non-crystalline niobium tantalum oxide (Ta/(Nb+Ta) = 0.39) by r2SCAN+rVV10 (remark: a learned potential made the glass) → mean coordination of the cations 5.46, mean bond length 1.948 Å, formation energy -2.90 eV/atom
amorphous Nb67Ta33 oxide by r2SCAN+rVV10 (remark: a learned potential made the glass) → mean coordination of the cations 5.57, mean bond length 1.954 Å, formation energy -2.89 eV/atom
non-crystalline NbAlOx (Nb:Al = 92:8) by r2SCAN+rVV10 (remark: a learned potential made the glass) → mean coordination of the cations 5.39, mean bond length 1.942 Å, formation energy -2.85 eV/atom